Q: What does r2SCAN on HSE06 geometries give for the Cl$_\text{O}$-C$_\text{Al}$ associate in α-aluminium oxide in R$\bar{3}$c, #167 (charge +1, spin 1/2, about C1 symmetry)?
A: The net spin on all the Al atoms is 0.04 electrons, the net spin on all the C atoms is 0.70 electrons, the net spin on all the Cl atoms is 0.05 electrons and the net spin on all the O atoms is 0.21 electrons.

Q: What does DFT-HSE06 give for the Zn$_\text{Al}$-Ca$_\text{Al}$ associate in aluminium nitride (AlN) (charge +1, spin 3/2, about Cs symmetry) (remark: a state with opposed spins is lower; the ground state is unsure)?
A: The net spin on all the Al atoms is -0.01 electrons, the net spin on all the Ca atoms is 0.13 electrons, the net spin on all the N atoms is 2.84 electrons and the net spin on all the Zn atoms is 0.04 electrons.